Computed values

Q: What does DFT-r2SCAN give for a neutral O vacancy in Zn₄In₂O₇ (space group P6₃/mmc)?
A: The change of the net moment by a vacancy is 0.00 μB.

Q: What does DFT-r2SCAN give for a neutral N vacancy in HgThN (space group P2₁/m)?
A: The change of the net moment by a vacancy is 0.00 μB.

Task: estimate the DFT-r2SCAN result for a neutral O vacancy in YTiNbO₆ (space group P2₁/c).
Answer: change of the net moment by a vacancy 0.00 μB

Task: estimate the r2SCANh result for a neutral O vacancy in calcite-type InBO₃.
Answer: change of the net moment by a vacancy 0.00 μB

Task: estimate the r2SCAN+rVV10 result for a neutral Ag vacancy in AgZn₂InTe₄ (space group I4̄2m).
Answer: change of the net moment by a vacancy 0.00 μB

Task: estimate the DFT-r2SCAN result for a neutral Al vacancy in Au₂HfAl (space group Fm3̄m).
Answer: change of the net moment by a vacancy 0.00 μB

Q: What does DFT-r2SCAN give for a neutral Ag vacancy in Ag₂HgGeTe₂S₂ (space group P1)?
A: The change of the net moment by a vacancy is 0.00 μB.

Task: estimate the DFT-r2SCAN result for a neutral O vacancy in Ti₁₅VO₂₄ (space group P1).
Answer: change of the net moment by a vacancy -0.14 μB

Task: estimate the DFT-r2SCAN result for a neutral Ca vacancy in CaPd₂Cu₃ (space group P6/mmm).
Answer: change of the net moment by a vacancy 0.00 μB

Task: estimate the DFT-r2SCAN result for a neutral Mo vacancy in α-MnMoO₄.
Answer: change of the net moment by a vacancy 2 μB

Q: What does DFT-r2SCAN give for a neutral Mn vacancy in V₃Mn₄Al (space group Im3̄m)?
A: The change of the net moment by a vacancy is -3.24 μB.

Task: estimate the DFT-r2SCAN result for a neutral Ga vacancy in CaPtGa₂ (space group Cmcm).
Answer: change of the net moment by a vacancy 0.00 μB

Q: What does DFT-r2SCAN give for a neutral Ba vacancy in Ba2ScPt7As3 (space group I-4m2)?
A: The change of the net moment by a vacancy is 0.00 μB.

Task: estimate the r2SCAN+rVV10 result for a neutral Al vacancy in HgAlSbTe (space group R3m).
Answer: change of the net moment by a vacancy 0.00 μB

Q: What does r2SCAN+rVV10 give for a neutral Cd vacancy in ordered Mg₀.₂₅Cd₀.₂₅Zn₀.₅Te (space group I4̄2m)?
A: The change of the net moment by a vacancy is 0.00 μB.

Q: What does r2SCAN+rVV10 give for a neutral Se vacancy in Ba₂SiSe₄ (space group P2₁/m)?
A: The change of the net moment by a vacancy is 0.00 μB.

Q: What does DFT-r2SCAN give for a neutral Te vacancy in Cu₂ZnSiTe₂S₂ (space group C2)?
A: The change of the net moment by a vacancy is 0.00 μB.

Q: What does DFT-r2SCAN give for a neutral O vacancy in perovskite HoGaO₃ (remark: 4f moments left out)?
A: The change of the net moment by a vacancy is 0.00 μB.

Task: estimate the r2SCAN+rVV10 result for a neutral Zn vacancy in defect chalcopyrite ZnIn₂Te₄.
Answer: change of the net moment by a vacancy 0.00 μB

Task: estimate the DFT-r2SCAN result for a neutral Fe vacancy in Ta3Fe8Al (space group P3m1).
Answer: change of the net moment by a vacancy -1.25 μB

Q: What does DFT-r2SCAN give for a neutral S vacancy in AgPtAsS2 (space group Cmc21)?
A: The change of the net moment by a vacancy is 0.00 μB.

Q: What does r2SCAN+rVV10 give for a neutral Te vacancy in CsBiZnTe₃ (space group Cmcm)?
A: The change of the net moment by a vacancy is 0.04 μB.

Q: What does r2SCAN+rVV10 give for a neutral Pb vacancy in BaPb₃Te₄ (space group R3̄m)?
A: The change of the net moment by a vacancy is 0.00 μB.

Task: estimate the r2SCAN+rVV10 result for a neutral Te vacancy in CdBe₄Te₅ (space group I4̄m2).
Answer: change of the net moment by a vacancy 0.00 μB

Q: What does DFT-r2SCAN give for a neutral La vacancy in LiLa₄AuO₈ (space group Cmmm)?
A: The change of the net moment by a vacancy is 1 μB.

Task: estimate the DFT-r2SCAN result for a neutral N vacancy in Mo₃Al₂N (space group P4₁32).
Answer: change of the net moment by a vacancy 0.00 μB

Task: estimate the DFT-r2SCAN result for a neutral O vacancy in Gd3YO6 (space group Ia-3).
Answer: change of the net moment by a vacancy 0.00 μB

Task: estimate the DFT-r2SCAN result for a neutral N vacancy in Ti₆BN₃ (space group P2₁/m).
Answer: change of the net moment by a vacancy 0.00 μB

Q: What does r2SCAN+rVV10 give for a neutral Se vacancy in Rb2TeSe4 (space group C2/m)?
A: The change of the net moment by a vacancy is 0.00 μB.

Q: What does DFT-r2SCAN give for a neutral O vacancy in Ca₃LaMn₂O₈ (space group Amm2)?
A: The change of the net moment by a vacancy is 0.00 μB.

Q: What does DFT-r2SCAN give for a neutral O vacancy in GdMo16O44 (space group R-3)?
A: The change of the net moment by a vacancy is -1.54 μB.

Q: What does DFT-r2SCAN give for a neutral Al vacancy in SrAg₈Al₄ (space group I4/mmm)?
A: The change of the net moment by a vacancy is 0.00 μB.